First-principles data

tungsten trioxide (WO<sub>3</sub>) (P-42<sub>1</sub>m), (100) in-plane biaxial strain of -2.25%, no out-of-plane cell relaxation; r²SCAN+rVV10; average in-plane normal stress (+ tensile, − compressive): 1.937 GPa
Ag<sub>3</sub>As<sub>11</sub> (Cm), ε<sub>biax</sub> = +1% in the (001) plane; PBEsol (remark: doubtful: a label or description may not fit the structure that was computed); average in-plane normal stress (+ tensile, − compressive): 0.718 GPa
Hf2Ti2SSe7 (P3m1), +2% biaxial strain in the (0001) plane, other dimensions held; vdW-DF2; average in-plane normal stress (+ tensile, − compressive): 2.250 GPa
tungsten triselenide (WSe<sub>3</sub>) (Pm-3m), ε<sub>biax</sub> = +0.8% in the (001) plane; vdW-DF-cx; average in-plane normal stress (+ tensile, − compressive): 1.161 GPa